Simulation summary

- In7GaAs5Sb3 (space group Pm), Ge-for-As substitution (Ge_{As}) (site 4 of 5), 1/10 substitution: SCAN+rVV10 substitutional energy 1.02 eV
- Hf4ZnAlN2 (space group P-6m2), (11-20) surface, 4.8 Å film: r2SCAN surface energy γ 2.07 J/m²
- Ti4InN2S (space group P-6m2), neutral S vacancy defect (Vac_{S}), 32-atom supercell: AM05 near-Fermi-level density of states (DOS, window half-width ≈ 0.4 eV) 0.569 states/eV per atom
- Y2CoAl(110) (space group P4/mmm), 9.6-Å-thick slab: PBEsol electron work function 3.41 eV
- TiIrAl2 (space group I-4m2), (100) surface, 9.7 Å film: MS-B86bl electron work function 4.28 eV
- Al3NP2 (space group P-4m2), O-for-P substitution (O_{P}) (site 3 of 3), 1/16 substitution: HSE06 (remark: doubtful) total spin magnetic moment of the cell 0.250 μB, max. atomic spin moment m_s 0.006 μB
- RhPd5(010) (space group Cmmm), 11.6-Å-thick slab: r2SCAN surface energy γ 1.71 J/m²
- TiPdZn2 (space group F-43m), (110) surface, 4.3 Å film: PET-MAD-S 1.6 (machine-learned potential) surface energy γ 1.51 J/m²
- Ta3Nb5C4 (space group P3m1), Hf-for-Ta substitution (Hf_{Ta}) (site 1 of 3), 1/12 substitution: PET-MAD-S 1.6 (machine-learned potential) substitutional energy -0.10 eV
- VSnS3Te (space group P3m1), neutral S self-interstitial (S_{i}), 24-atom supercell: optB88-vdW near-Fermi-level density of states (DOS, window half-width ≈ 0.4 eV) 0.462 states/eV per atom, spin polarization near the Fermi level 56.30 %, total spin magnetic moment of the cell 6.302 μB, max. atomic spin moment m_s 1.582 μB
- Li3LaAs2 (space group P-3m1), (10-10) surface, 7.5 Å film: vdW-DF2 (remark: doubtful: it includes the strain energy of another functional's geometry) surface energy γ 1.05 J/m²
- Sc2TiMnSi2(001) (space group P-4m2), 21.1-Å-thick slab: r2SCAN (remark: doubtful) surface energy γ 1.11 J/m²